Computed values

compound	space group	case	method	result
Ga2PbAgBa	#44	-	SCAN	density of electronic states g(E) within roughly 0.2 eV on either side of the Fermi level 0.406 states/eV per atom
Al5AgNi2Co2	#10	under 2 GPa	GGA-PBEsol	volume 12 Å³ per atom